At the HISS+SOC level, a (11-20)-oriented surface of B4PAs2Sb in R3m (8.5 Å film) (remark: doubtful) shows a computed smallest direct gap of 1.652 eV.

According to HSE06 hybrid DFT, Cu replacing Ir (next to 6 Ir and 6 Ta) in Ta4Ir5 in I4/mmm (1 in 15) has a DOS near E_F (about ±0.4 eV) of 0.470 states/eV per atom.

At the HSE06 hybrid DFT level, a neutral Ca vacancy (5-fold site) in Ca4Pt3 in R-3m (28-atom cell) shows a DOS near E_F (about ±0.4 eV) of 0.278 states/eV per atom.

According to r2SCAN+rVV10, a neutral Fe vacancy (site 2 of 2) in Fe3Co5 in R-3m (32-atom cell, Fe-rich) has an energy of formation of 2.2 eV.